compound	space group	system	lab value	theory	calculated band gap [eV]
InAl2P2As (11-20)	#156	slab thickness = 4.0 Å	-	LDA	1.97
cubic perovskite lanthanum titanium trioxide	-	-	LaTiO3 (orthorhombic perovskite, Pbnm, Pnma): band gap = 0.2 eV	LAK	0.00
SnBiSbTe4	#160	-	-	r2SCAN+rVV10	0.40
InCl (indium(I) chloride)	#63	(100) surface, slab thickness = 8.6 Å	-	HSE06@PBE	2.36